Cu (111), bare, methoxo(methyl)bis(methylcyclopentadienyl)hafnium adsorbed on a full inhibitor layer of acetic acid (bound by AcOH → C2H3O2* + ½ H2; 6.7 per nm²), A = 1.48 nm², P = 10 Pa | transition-state theory on r2SCAN+rVV10 (remark: not checked against measurements; with estimated vibrations) | base-10 logarithm of the equilibrium fractional coverage of the intact adsorbate at 250 °C, without reactions -10.0
Si–Si bond rupture in aqueous medium with H2F3⁻ as the etching species (silicon represented by the cluster Si(SiH3)F2–SiH3), associative attack at 1 molar etchant, with 3 more water molecules included explicitly | ωB97M-V/SMD//B3LYP-D4 (remark: this method missed its lab check; no saddle was found, so a constrained structure stands in for it) | TS1 electronic energy relative to infinitely separated reactants (Si-F bond forming, H transferring) -29.1 kJ mol⁻¹ | second-transition-state electronic energy ΔE measured from the isolated reactants (Si–Si bond scission) 6.7 kJ mol⁻¹
Os in P63/mmc, freestanding 2.38 nm thick membrane with (0001) surface orientation, made, 11 monolayers | DFT-r2SCAN | relaxed interlayer spacing d_1,2 (layers numbered from the top) 2.079 angstrom | relaxed interlayer spacing d_2,3 (layers numbered from the top) 2.160 angstrom | relaxed interlayer spacing d_3,4 (layers numbered from the top) 2.178 angstrom
1,2,4-triazole adsorbed on diamond(100)-(2×1), with one H on each dimer atom, undissociated, 0.99 molecules/nm² | ωB97M-V//r2SCAN+rVV10 (remark: not checked against measurements) | adsorption energy, defined as E(adsorbate/surface) − E(surface) − E(free adsorbate) -0.40 eV
Cl interstitial in 1:4:1 (In:Ga:Zn) amorphous In-Ga-Zn oxide, at a site where it rests at charge -1 as a chloride ion, with Cl bonded to Ga at 2.37 Å, Ga at 2.40 Å, In at 2.93 Å, Fermi level at the conduction band minimum, against ½Cl2 | DFT-HSE06 (remark: a learned potential made the glass; not checked against measurements; one site in one model; includes a lasting rearrangement of the glass) | E_form, charge state -1 -0.15 eV
gas-phase reaction BH3 + H2O → BH2(OH) + H2 | transition-state theory on ωB97M(2)//PBE0-D3(BJ) (remark: not checked against measurements; the barrier from the reactants' complex may be much higher) | log10 of the pseudo-first-order rate coefficient (s⁻¹) at 200 °C under 100 Pa of the co-reactant -1.2 | log10 of the pseudo-first-order rate coefficient (s⁻¹) at 300 °C under 100 Pa of the co-reactant -0.4 | log10 of the pseudo-first-order rate coefficient (s⁻¹) at 400 °C under 100 Pa of the co-reactant 0.2
NiAl in Pm-3m, Cu_Ni at the (110) APB, R = 1/2[1-11], after in-plane sliding away from the ideal structure | RPBE on r2SCAN geometries (remark: not checked against measurements) | segregation energy at the site closest to the fault plane (negative = bound) -0.121 eV
previously adsorbate-free noncrystalline HfO2 surface in which 5.0 oxygen atoms per nm² have been exchanged for sulfur, 1.20 nm^2 surface supercell | r2SCAN+rVV10 (remark: a rebuilt layer, which a real surface needn't reach; one patch of a glass that a learned potential made) | ΔE_vac vs. the unmodified surface (referenced to the potential deep in the slab) 0.92 eV
electron-induced cleavage of a free RhH(PF3)4 molecule into neutral RhH(PF3)3, the PF3⁺ fragment ion and 2 outgoing electrons | ωB97M-V//ωB97X-D3(BJ) (remark: not checked against measurements) | thermochemical threshold at 0 K 12.69 eV
gaseous LaCl2(OMe), name: dichloro(methoxo)lanthanum | ωB97X-D3(BJ) | zero point energy (ZPE) 1.169 eV | harmonic frequency of the softest vibrational mode 31 1/cm | harmonic wavenumber of the highest-frequency mode 3090 1/cm
beta-SiC, vacancy–vacancy defect pair (VC–VSi), 3C polytype, charge -1, spin 1/2, about Cs symmetry, nucleus: Si with 4 C at 1.83 to 1.91 Å, 1.83 Å from the atom with the most spin, mean of 2 alike | r2SCAN on HSE06 geometries (remark: the isotropic part lacks core polarization) | isotropic ²⁹Si hyperfine parameter A_iso 29.6 MHz | anisotropic ²⁹Si hyperfine constant b (A∥ = a + 2b) 0.89 MHz
gas-phase reaction TeH(OEt) → TeH(OH) + C2H4 | transition-state theory on ωB97M(2)//PBE0-D3(BJ) (remark: not checked against measurements) | log10 of the high-pressure-limit rate constant in s⁻¹ at 200 °C -14.5 | log10 of the high-pressure-limit rate constant in s⁻¹ at 300 °C -9.6 | log10 of the high-pressure-limit rate constant in s⁻¹ at 400 °C -6.1
bare (0001)-oriented cobalt surface, ordered monolayer of the sulfonic acid C8H18O3S (R-SO3H → RSO3* + ½ H2, R = octyl), coverage 3.81 molecules nm⁻², 1 per surface cell | rev-vdW-DF2 | tail gauche bond count 0 per cell | average number of bonds to the surface 2 per molecule | mean O_ads–Co_surf bond length 2.00 angstrom
gas-phase dissociation MeCH=NH → HCNH + CH3, parent molecule: ethanimine | r2SCAN-D4//ωB97X-D3(BJ) (remark: not checked against measurements) | bond dissociation energy (BDE) at 0 K 3.52 eV
TiN(111) covered by a complete O layer continuing the N sublattice, with H on one third of the O atoms, MoOCl4 adsorbed, simulation cell cross-section 0.93 nm² | r2SCAN+rVV10 (remark: not checked against measurements; includes a rearrangement of the surface) | adsorption energy for molecular (undissociated) adsorption, negative if favorable -1.99 eV
intermediate in the aqueous cleavage of the Ti-N bond of Ti(NH2)3-NHTi(NH2)3 (a cluster model of a nitrogen-rich nitride of Ti) by H3PO4, 3 further explicit waters, etchant at 1 mol/L, a path on which the metal first binds the new group; at this point: with the bond whole and a new group other than water on the metal | B3LYP-D4/C-PCM | r(Ti–N_leaving) 2.119 angstrom
the reaction Mo(NH2)(CO)2* → Mo(NH2)(CO)* + CO* on Mo/N-terminated β-Mo2N(001) | RPBE//rev-vdW-DF2 (remark: this method puts whole depositions too far uphill; the surface itself rearranges) | ΔE_rxn (species adsorbed separately) 0.55 eV
adjacent S vacancies on opposite sides of the layer in free-standing monolayer 1T-HfS2 | r2SCAN+rVV10 (remark: a further charge may be stable) | charge state with the lowest formation energy at midgap E_F 2 e
OH-covered amorphous SiO2 (4.1 nm⁻²), etch step (*O)3Si(OH) + HF(g) → (*O)2SiF(OH) + *OH (HF breaking the Si-O back bond, with a neighbouring group of the surface as the proton's relay), initial d(Si–O) = 1.59, 1.61, 1.64, 1.65 Å at one Si site, 1.45 nm² supercell | HSE06-D3(BJ)//r2SCAN+rVV10 (remark: r2SCAN+rVV10 missed its lab check on barriers; one patch of a glass that a learned potential made; one site of one small amorphous model; the surface is metastable, as it has a lower form) | barrier height measured from the adsorbed state 1.16 eV | transition state energy with respect to the separated reactants 0.42 eV | E_b,rev 1.66 eV
Si in Fd-3m, Ge_Si at the (111) extrinsic stacking fault, in the q = 0 charge state | r2SCAN (VASP) | Bader charge on Ge at the site closest to the fault plane -0.4 e | closest germanium–silicon contact at the position nearest the plane of the fault 2.386 angstrom | off-center displacement of Ge at the site closest to the fault plane 0.00 angstrom | Bader charge on Ge in the bulk-like region far from the fault -0.4 e | distance from Ge to its nearest Si neighbor in the bulk-like region far from the fault 2.391 angstrom | Ge off-site displacement (far from the fault plane) 0.00 angstrom
reaction CF3NF2(g) + e⁻ → CF3(g) + NF2⁻(g), parent molecule: pentafluoromethylamine | B2GP-PLYP-D3(BJ)//ωB97X-D3(BJ) (remark: not checked against measurements) | thermochemical threshold at 0 K 1.50 eV
gas-phase dissociative ionization e⁻ + GeH3(iPr) → GeH3 + iPr⁺ + 2 e⁻ | r2SCAN-D4//ωB97X-D3(BJ) (remark: not checked against measurements) | thermochemical threshold at 0 K 10.14 eV
otherwise H-covered Si0.5Ge0.5(001)-2×1, strained to the lattice of Si (−2.0%), reaction Ge2H6(g) → GeH3* + GeH3* (dissociative adsorption) at the two atoms of one dimer (bare Si and bare Si), 2.36 nm² cell | r2SCAN+rVV10 (remark: not checked against measurements; one random arrangement of the alloy) | adsorption energy of the reactant before it reacts (negative values mean binding) -0.51 eV | reaction energy ΔE, separated reactants → product -2.63 eV
isolated neutral Cu–Sb atom pair, lowest-energy state found, with respect to the isolated atoms | scalar-relativistic LDA (remark: not checked against measurements) | potential energy of interaction with the atoms 0.7 Å apart 676.8 eV | potential energy of interaction with the atoms 0.8 Å apart 414.1 eV | potential energy of interaction with the atoms 0.9 Å apart 258.0 eV | potential energy of interaction with the atoms 1 Å apart 158.8 eV | potential energy of interaction with the atoms 1.1 Å apart 97.55 eV | potential energy of interaction with the atoms 1.2 Å apart 60.29 eV
MoSi2 in I4/mmm, free-standing 1.95 nm thick (001) film, 15 atomic layers, both faces Si-terminated and cut 1.29 Å above the next Mo layer, 300 K, current along [110] | PBEsol + non-self-consistent spin-orbit coupling on rescaled r2SCAN geometries (remark: not checked against measurements) | G_ball/W 5.50 G₀/nm | ballistic conductance per unit cross-sectional area 0.219 ×10¹⁵ S/m² | Sharvin conductance per unit area relative to the bulk value 1.81 | ratio of electrical conductivity to that of the bulk for a common constant relaxation time 1.55
Ta2O5 (amorphous), one N2 molecule | transition-state theory on r2SCAN+rVV10 (remark: not checked against measurements; a learned potential made the glass; uncertain by an order of magnitude or more; a real film may be far more permeable; in some cells a lower path may be missing, or what the saddle joins is unconfirmed, or the top is approximate, as no saddle converged) | log10 of the permeation coefficient in mol/(m·s·Pa) (low-pressure limit, 25 °C, median of 5 cells) -60.2 | log10 of the permeation coefficient in mol/(m·s·Pa) (low-pressure limit, 200 °C, median of 5 cells) -43.7 | log10 of the permeation coefficient in mol/(m·s·Pa) (low-pressure limit, 400 °C, median of 5 cells) -35.3
gas-phase ion-pair formation e⁻ + Cu(acac)(SMe2) → Cu(SMe2)⁺ + acac⁻ + e⁻, acac: acetylacetonato | B2GP-PLYP-D3(BJ)//ωB97X-D3(BJ) (remark: not checked against measurements) | thermochemical threshold at 0 K 7.16 eV
decomposition of surface-bound CNH to surface-bound CN and hydrogen adatom on Ru(10-11) | rev-vdW-DF2 (remark: this method missed its lab check) | forward activation barrier from the adsorbed reactant 0.76 eV
arsenic-substituted GaN in the wurtzite structure at an anion-site concentration of 2.08%, σ = 0, Ga48N47As supercell | r2SCAN+rVV10 (remark: this method missed its lab check) | ε_∞ perpendicular to c 5.54 | ion-clamped dielectric constant parallel to c 5.72
a-InGaO (In:Ga = 3:1), O atom (bonded to 4 In; 3.26 Å from the defect) at interstitial H (charge -1; as a hydroxyl; nearest metals Ga at 2.5 Å, In at 2.6 Å, In at 2.9 Å, Ga at 3.0 Å and In at 3.1 Å) | DFT-r2SCAN (remark: not checked against measurements; a learned potential made the glass; metals trap two of the electrons, and in HSE06 such forms are almost never as stable as charge +1; without the cell's charged background, about 0.2 eV higher per unit of positive charge; with the core hole its sign may differ) | initial-state ΔBE(O 1s) vs. the O mean in the defect-free film -0.12 eV | ΔE_B(O 1s, initial state) with respect to the same site in the defect-free cell -0.05 eV
layer of Br adatoms on the Si-terminated C49-TiSi2(021) surface (a < c < b setting), cell cross-section 1.36 nm^2 | rev-vdW-DF2 | work function for an areal density of 7.4 adsorbates per nm² 5.34 eV | layer-averaged Bader charge of the adsorbates at a surface density of 7.4 nm⁻² -0.58 e
free-standing (110) slab of monoclinic (P21/c) ZrO2 with 8 cation layers, uncovered surfaces | r2SCAN+rVV10 (remark: not checked against measurements) | specific surface energy (mean of both faces) 1.71 J/m² | E − E(bulk monoclinic P21/c) 514.6 meV per cation | vacuum-level difference ΔE_vac between the two sides (absolute value) 0.00 eV